First-principles data

rutile TiO2; r2SCAN with independent particles and HSE06's gap; Abbe number: 15.9; spread of the onset of absorption between polarisations: 0.06 eV; electronic permittivity by independent particles: 5.99; limiting solar efficiency of a film 500 nm thick: 0.3 %; absorption coefficient at 589 nm: 0.00 per μm; vs observed: electronic permittivity 7 (rutile, single crystal, direction not clearly stated)
Ag2CdSiTe4 (No. 82); HSE06+D3; formation energy: -0.18 eV per atom
CdGaAlSiAs4 (No. 113); r2SCANh; electronic permittivity: 9.90; lowest optical vibration at Γ: 56 cm⁻¹; highest vibration at Γ, with the longitudinal shift: 412 cm⁻¹
Ag2Ti2VO6(PO4) (No. 5); r2SCAN+rVV10; magnetic moment: 0.00 μB per atom